1. La₂SiO₄Se [P2/c]: PBE ρ_calc 5.61 g/cm^3, decomposition energy (negative if stable) 40 meV/atom, atomization energy per atom 6.51 eV atom⁻¹ [lab value: La2SiO4Se (orthorhombic, Pbcm): density 5.813 g/cm³ (single crystal, 111 K, calculated from X-ray cell)]